Calculated properties

Within PBEsol on HSE06 geometries, In on Sn's site in rutile SnO2 [P42/mnm] (charge 0, spin 1/2, about Cs symmetry, nucleus: Sn with 6 O at 2.01 to 2.17 Å, 2.17 Å from the atom with the most spin) (remark: the isotropic part lacks core polarization) is found to have a Fermi contact term of the ¹¹⁹Sn hyperfine interaction of 123 MHz and an anisotropic ¹¹⁹Sn hyperfine coupling constant b (A∥ = a + 2b) of 3.02 MHz.